a Ge dangling bond (backed by two Ge and one O) with Sb in place of the Ge near the interface of Al2O3 on Ge(001) (0.8 Å into the Ge from interface 1, the upper (001) face of Ge against Al2O3) was studied in HSE06 (remark: one site in one model; not checked against measurements), where its passivation reaction energy (negative if exothermic) exchanging atoms with rhombohedral Sb and Ge (Fermi level at mid-gap of Ge) equals -0.02 eV.